First-principles data

Q: What does r²SCAN give for YGaO3 (space group C2/m)?
A: The minimum distance from Ga to any other atom is 1.832 Å.